First-principles data

With HSE06, we obtain for Cs2SiP2 (Ibam, #72) a theoretical direct gap E_g^dir of 2.41 eV. Calculations on Cs3Hg2SnBi (P2_1/m, #11) with HSE06 yield a theoretical direct gap E_g^dir of 0.89 eV and a theoretical band gap in the presence of spin-orbit coupling of 0.89 eV. Calculations on chlorine trifluoride (Cmc2_1, #36) with HSE06 yield a theoretical direct gap E_g^dir of 4.86 eV. With HSE06, we obtain for RbAg(NO3)F (P-6m2, #187) a theoretical direct gap E_g^dir of 3.67 eV. Calculations on AgSbTeS (R3m, #160) with HSE06 yield a theoretical direct gap E_g^dir of 1.47 eV and a theoretical band gap in the presence of spin-orbit coupling of 0.35 eV. With r2SCAN+rVV10, we obtain for Ag2TeO2 (P2_1/m, #11) a theoretical direct gap E_g^dir of 1.63 eV. With HSE06, we obtain for Ca4HfSi4O14·5H2O (P1) a theoretical direct gap E_g^dir of 6.18 eV. Calculations on YVI5 (P2/c, #13) with r2SCAN+U+rVV10 yield a theoretical direct gap E_g^dir of 2.49 eV.